Crystal  Space group  Case  experiment  Theory  Remark  Result
GeNiSi(110) surface  F-43m  7.9 Å film  -  DFT (PBE)  -  electron work function 4.66 eV
CsInI2  P-3m1  (10-10) surface, 17.9 Å film  -  DFT (PBE)  -  electron affinity 2.70 eV
In5As3Sb2  Cm  -  -  DFT (PBEsol)  -  formation energy from the elements -0.13 eV/atom
baddeleyite-type NbNO(001) surface  P21/c  7.7 Å film  -  DFT (PBE)  -  ionization potential 6.63 eV
D022 VPt3  I4/mmm  (100) surface, 7.7 Å film  -  MEAM (force field)  -  surface energy γ 2.59 J m⁻²
tantalum nitride Ta8N5  P4/mmm  antimony dopant on a tantalum site (site 4 of 4), 12.5% Sb  -  r2SCAN+rVV10  -  density of states N(E) averaged over approximately EF ± 0.4 eV 0.441 states/eV per atom
Zn2STe(11-20) surface  R3m  8.1 Å film  -  DFT (PBEsol)  -  ionization potential 5.49 eV
In  Im-3m  (001) surface, 11.5 Å film  In (I4/mmm): mean surface energy = 0.6 J/m²  PET-MAD-S 1.6 (machine-learned potential)  -  surface energy γ 0.47 J m⁻²
barium zirconium tin oxide Ba2ZrSnO6  P4/mmm  scandium dopant on a barium site, 1 in 6  -  DFT (PBEsol)  -  lattice constant a 4.169 Å; c 8.346 Å; ⟨d⟩ from the doped site to its 12 NNs 2.792 Å; volume change per atom 1.203 %
PbS2 (lead disulfide)  I4/mcm  neutral native sulfur interstitial, 24-atom cell  -  DFT (PBEsol)  -  maximum host-atom displacement Δr_max 0.881 Å
HfTa2Si9C12  P31m  -  -  PET-OMat-S (machine-learned potential)  -  formation energy from the elements -0.09 eV/atom
Al4GeO8(001) surface  C2/m  22.8 Å film  -  AM05  -  ionization potential 6.62 eV
CoCdAs  P4/nmm  (100) surface, 10.0 Å film  -  DFT (PBEsol)  -  magnetic moment 0.00 μ_B/atom
hR6-calcium disilicide  -  cadmium dopant on a calcium site, 1 in 8  -  PBE+D3(BJ)  doubtful: it includes the strain energy of another functional's geometry  energy of substitution 2.21 eV
InBi  F-43m  (110) surface, 11.9 Å film  -  DFT (PBE)  -  ionization potential 4.05 eV
PbSiC2  P3m1  aluminum dopant on a silicon site (site 2 of 3), 1 in 9  -  DFT (r2SCAN)  -  computed largest energy gap near the Fermi level 0.488 eV; computed electronic gap between occupied and empty levels 0.000 eV